MnI2 (manganese iodide), two-dimensional structure by PBEsol+U => magnetic moment 1.67 μB/atom